DFT results

- amorphous Si92Zr8 oxynitride with 10% N: r²SCAN with HSE06's shift (remark: a learned potential made the glass) computed Tauc bandgap E_g 5.31 eV, RI at 633 nm 1.571